LAO [No. 140] was studied in r2SCAN (remark: doubtful: it includes the strain energy of another functional's geometry), where its formation enthalpy equals -3.69 eV/atom. In experiments on LaAlO3 (perovskite, R-3c), the formation enthalpy is -1801.6 kJ/mol (298 K). ordered Mg₀.₅Zn₀.₅SiO₃ [No. 146] was studied in MACE-MPA-0+D3(BJ) (machine-learned potential), where its elastic tensor component C44 equals 66.65 GPa, its νH equals 0.284, its speed of sound (longitudinal, polycrystalline) equals 8.580 km s⁻¹, its polycrystalline transverse sound velocity equals 4.713 km s⁻¹ and its θD from the mean sound velocity equals 752.9 K.